Calculated properties

Within r2SCAN, Ni₂ScSn₂Ti (space group R3m) (remark: metallic, and in good metals electrons carry most of the heat) is found to have a bulk over shear modulus of 2.06, a longitudinal sound speed of 5.34 km/s, a transverse sound speed of 2.90 km/s, a mean sound speed of 3.23 km/s, a Debye temperature of 366 K and a minimum lattice thermal conductivity of 0.90 W/(m K).
CsRb2CaF5 (space group Immm) was studied in HSE06, where its computed least direct gap equals 7.75 eV and its computed band gap with spin-orbit coupling equals 7.74 eV.
CaMg₁₄NiO₁₆ (space group Pmmm) was studied in r2SCAN+U, where its electron mass (along a) equals 24 m_e and its electron mass (along c) equals 38 m_e.
Fe4Co8AlSi3 (space group R-3m) was studied in r2SCAN, where its mean Bader charge (Fe) equals 0.41 e, its mean Bader charge (Co) equals -0.48 e, its mean Bader charge (Al) equals 1.95 e and its mean Bader charge (Si) equals 0.08 e.
KNa2CuF6 (space group P21/c) was studied in HSE06, where its computed band gap equals 4.18 eV.
Au₃LaPt₂ (space group Imm2) was studied in r2SCAN, where its plasma frequency equals 2.39 eV, its rms Fermi velocity equals 4.87 ×10⁵ m/s, its resistivity times mean free path equals 45.3 ×10⁻¹⁶ Ω m², its lowest plasma frequency equals 2.18 eV, its highest plasma frequency equals 2.54 eV and its resistivity times mean free path along best axis equals 40.8 ×10⁻¹⁶ Ω m².
C6H5N3O4 (space group P-1) was studied in r2SCAN+rVV10, where its computed least direct gap equals 2.46 eV.
Li4Co3MnO8 (space group P-1) was studied in HSE06, where its sizes of the largest moments within atomic spheres (Mn) equals 3.27 μB.
Zr5Co2Ni (space group I4/mcm) was studied in r2SCAN, where its mean Bader charge (Zr) equals 1.11 e, its mean Bader charge (Co) equals -1.68 e and its mean Bader charge (Ni) equals -2.16 e.
GdPaRu₂ (space group P4/mmm) was studied in r2SCAN, where its mean interband ε2 from 800 to 2500 nm equals 38.
Within r2SCAN+rVV10, Hg₂PbRb₂Se₄ (space group C2/m) is found to have a nearest neighbours (Hg–Se) of 2.58 Å, a nearest neighbours (Pb–Se) of 3.09 Å and a nearest neighbours (Rb–Se) of 3.53 Å.
Within r2SCAN+U shifted to the HSE06 gap, nickel molybdate (space group P2₁/c) is found to have a refractive index at long wavelengths of 2.12, an electronic permittivity of 4.48, a refractive index at 589 nm of 2.18, a birefringence at long wavelengths of 0.051, a birefringence at 589 nm of 0.056 and a Abbe number of 24.
PdRb₂S₄W (space group Fddd) was studied in r2SCAN+rVV10, where its field gradient Vzz (Rb) equals -3.68 ×10²¹ V/m², its field gradient's asymmetry (Rb) equals 0.66, its quadrupole coupling size (Rb) equals 11.9 MHz, its highest NQR line (Rb) equals 6.35 MHz, its field gradient Vzz (W) equals -17.9 ×10²¹ V/m² and its field gradient's asymmetry (W) equals 0.16.
Ag₆AuZn (space group Amm2) was studied in r2SCAN, where its resistivity times mean free path along worst axis equals 10.9 ×10⁻¹⁶ Ω m².
Within r2SCAN, rhenium tetraphosphide (space group Pbca) is found to have a gap slope with pressure of 8.2 meV/GPa, a computed gap slope with log volume of -1.35 eV, a computed least direct gap slope with log volume of -1.71 eV and a hydrostatic bulk modulus of 164 GPa.
Bi₂Cs₃PuTe₆ (space group C2/m) was studied in r2SCAN+rVV10, where its mean Bader charge (Cs) equals 0.75 e, its mean Bader charge (Bi) equals 0.90 e, its mean Bader charge (Pu) equals 1.63 e and its mean Bader charge (Te) equals -0.95 e.
RuSiTm (space group Pnma) was studied in r2SCAN, where its interband ε2 (3 eV) equals 14 and its interband ε2 (5 eV) equals 7.9.
Within r2SCAN, Cu₉Sc₂Y (space group R3̄m) is found to have a volume of 14.6 Å³/atom.
K3Cr2Br9 (space group P63/m) was studied in r2SCAN+U+rVV10, where its volume equals 29.6 Å³/atom.
Within r2SCAN, Mn₁₂Tm (space group I4̄m2) (remark: 4f moments left out) is found to have a log moment slope with log volume of 0.74 and a hydrostatic bulk modulus of 67.4 GPa.
RbAg2NbBr8 (space group P-1) was studied in r2SCAN+rVV10 shifted to the HSE06 gap, where its refractive index at long wavelengths equals 2.53, its electronic permittivity equals 6.42, its refractive index at 589 nm equals 2.42, its birefringence at long wavelengths equals 0.530, its birefringence at 589 nm equals 0.774 and its onset of direct absorption at 1 per μm equals 0.75 eV.
Within r2SCAN+rVV10, C₈H₃BrO₄Zn (space group P2₁/c) is found to have a formation energy of -0.50 eV/atom.
PdSnZr (space group Pnma) was studied in r2SCAN, where its quadrupole coupling size (Pd) equals 27.8 MHz, its highest NQR line (Pd) equals 7.95 MHz, its field gradient Vzz (Sn) equals 7.88 ×10²¹ V/m² and its field gradient's asymmetry (Sn) equals 0.12.
TmFe2B2 (space group I4/mmm) was studied in r2SCAN, where its colour CIELAB (L*) equals 78, its colour CIELAB (a*) equals -2, its colour CIELAB (b*) equals 4 and its colour CIELAB (C*) equals 4.